{"compound": "BaInAs", "space_group": "Pnma", "method": "PBEsol", "remark": "without LO-TO splitting", "top optical phonon [cm⁻¹]": 192}
{"compound": "Pd4CuIn", "space_group": "C2/m", "method": "HSE06", "density of states within about 0.4 eV of the Fermi level [states/eV per atom]": 0.283}
{"compound": "K₃MnH₅", "space_group": "I4/mcm", "system": "point defect Mnᵢ⁰, pure-element reservoirs, 36-atom supercell", "method": "HSE06", "remark": "not the ground state; doubtful: it includes the strain energy of another functional's geometry", "defect formation energy [eV]": 2.97}
{"compound": "Pd5Ge", "space_group": "C2/m", "system": "Ag substituting for Pd (next to 2 Ge and 9 Pd), 1 in 30", "method": "PBEsol", "substitution energy [eV]": 0.44}
{"compound": "Na₃B₂₀", "space_group": "P2/m", "system": "point defect F_B (site 2 of 6), 1 out of 40", "method": "HSE06", "density of states within about 0.4 eV of the Fermi level [states/eV per atom]": 0.076}
{"compound": "Zr₂AgSe₄", "space_group": "I4₁/amd", "system": "point defect W_Zr, 1 out of 8", "method": "PBEsol", "substitution energy [eV]": 3.16}
{"compound": "AgBiF4", "space_group": "P4/mmm", "system": "(101) surface, 9.8 Å film", "method": "HSE06", "calculated smallest direct gap [eV]": 4.195}
{"compound": "YRuIn₃", "space_group": "Pm-3m", "system": "point defect Inᵢ⁰, pure-element reservoirs, 30-atom supercell", "method": "HSE06", "remark": "doubtful: it includes the strain energy of another functional's geometry", "defect formation energy [eV]": 2.92}
{"compound": "K2Pb2AsSb", "space_group": "P3m1", "method": "PBEsol", "elastic constant C13 [GPa]": 14.08, "elastic constant C33 [GPa]": 26.34, "elastic constant C44 [GPa]": 12.88, "Poisson's ratio (Hill average)": 0.263, "longitudinal speed of sound in a polycrystal [km/s]": 2.618, "transverse speed of sound in a polycrystal [km/s]": 1.485}
{"compound": "Sr₂RuH₆(111) slab", "space_group": "Fm-3m", "system": "t_film = 13.0 Å", "method": "rVV10", "ionization potential [eV]": 3.42}
{"compound": "Mg4As7P", "space_group": "P1", "method": "MACE-MPA-0 (machine-learned potential)", "transverse speed of sound in a polycrystal [km/s]": 2.125, "elastic Debye temperature [K]": 237.7}
{"compound": "Ca₂PtAl₃", "space_group": "P6₃/mmc", "system": "point defect Bᵢ⁰, calculated in a cell of 36 atoms", "method": "PBEsol", "density of states within about 0.4 eV of the Fermi level [states/eV per atom]": 0.359}
{"compound": "Y₂NiZn", "space_group": "Fm-3m", "system": "point defect Cu_Ni, doped with 25% copper", "method": "vdW-DF2", "density of states within about 0.4 eV of the Fermi level [states/eV per atom]": 0.867}
{"compound": "Pd2NiTe4", "space_group": "C2/m", "system": "(010) surface, 10.2 Å film", "method": "HSE06", "calculated band gap [eV]": 0.00}
{"compound": "Sr₂HgAsSb(110) slab", "space_group": "Cmc2₁", "system": "t_film = 8.8 Å", "method": "BEEF-vdW", "electron affinity [eV]": 2.69}
{"compound": "MnCo₂NiPt₄", "space_group": "Fmm2", "method": "PBEsol", "density of states within about 0.4 eV of the Fermi level [states/eV per atom]": 1.121, "spin polarisation near the Fermi level [%]": -36.36, "largest spin moment on one atom [μB]": 3.436, "energy of mixing from MnCo2Ni5 and MnCo2Pt5 in the Fmm2 structure [meV/atom]": -34.26}
{"compound": "Ba₃Ag₇In₂", "space_group": "R-3m", "method": "PET-OMat-S (machine-learned potential)", "volume [Å³ per atom]": 26.9}
{"compound": "Pt₃Sn₄", "space_group": "R-3m", "system": "point defect Pb_Sn (7-fold site), doped with 6.25% lead", "method": "r2SCAN", "density of states within about 0.4 eV of the Fermi level [states/eV per atom]": 0.317}
{"compound": "Ta₂WSe₂Te₄", "space_group": "P3m1", "system": "point defect V_Ta⁰ (site 2 of 2), calculated in a cell of 36 atoms", "method": "rev-vdW-DF2", "remark": "doubtful: the cells may differ in a second way, such as a distortion that only some of them made, so their differences needn't come from the stated change", "density of states within about 0.4 eV of the Fermi level [states/eV per atom]": 0.451}
{"compound": "Ni2SeTe2", "space_group": "P-1", "system": "(001) surface, 5.0 Å film", "method": "LDA", "remark": "doubtful: it includes the strain energy of another functional's geometry", "surface energy [J/m²]": 0.44}
{"compound": "Bi₂Si₃O₉", "space_group": "P6₃/m", "system": "point defect Be_Bi, 1 out of 4", "method": "PBEsol", "substitution energy [eV]": 0.26}
{"compound": "MgCdAgCu", "space_group": "F222", "method": "r2SCAN", "calculated band gap [eV]": 0.00}
{"compound": "HfZr₂S₆", "space_group": "P-31m", "method": "rev-vdW-DF2", "volume [Å³ per atom]": 22.2}
{"compound": "NbMo₃S₄Se₄", "space_group": "Pmm2", "system": "point defect I_S (next to 3 Mo), 1 out of 16", "method": "rVV10", "density of states within about 0.4 eV of the Fermi level [states/eV per atom]": 0.293}